DFT results

Q: What does r2SCAN with spin-orbit coupling give for hexagonal SnZnNa2 (space group P63/mmc)?
A: The E_inv (r2SCAN, negative for inverted bands) is 0.30 eV.